Calculated properties

diamond cubic elemental silicon, carbon-boron pair (C_i–B_Si), charge +1, C3v symmetry, local vibrational mode: the highest of 2, mainly a stretch of C-B
functional: r²SCAN
remark: the structure may be metastable in r2SCAN
harmonic wavenumber ν̃: 1411 cm-1
harmonic frequency calculated in the 64-atom host supercell with one k-point: 1419 cm-1
ω_harm (¹²C → ¹³C at the defect's C): 1390 cm-1
harmonic LVM frequency for ¹⁰B instead of ¹¹B at the defect B site: 1452 cm-1

α-cristobalite SiO2(101) slab bearing 4.9 single silanols (≡Si-OH) per square nanometer of surface, loss peak (mostly the symmetric C-H stretch of CH3 bonded to N) in the infrared difference spectrum (after less before, reacting groups only, field normal to the surface, 20 cm-1 line width) of the step O-Hf(C5H5)(NMe2)2* → O-HfH(C5H5)(NMe2)* + MeN=CH2 (earlier: HfCp(NMe2)3 binds at O-H and loses NMe2 as HNMe2), in-plane cell area of 1.6 nm²
functional: r²SCAN+rVV10
remark: such values missed their lab check in r2SCAN+rVV10; the product may have lower forms
band position (harmonic approximation): 2946 cm-1

hydroxylated m-HfO2(001) (7.6 μ-OH per nm²), gain peak (mostly the O-H stretch of hydrogen-bonded OH bonded to two Hf; the higher in wavenumber of 2 such) in the infrared difference spectrum (after less before, reacting groups only, field normal to the surface, 20 cm-1 line width) of the step O-H* + HfCl4 → O-HfCl3* + HCl, in-plane cell area of 1.1 nm²
functional: r²SCAN+rVV10
remark: such values missed their lab check in r2SCAN+rVV10; the product may have lower forms
band position (harmonic approximation): 3536 cm-1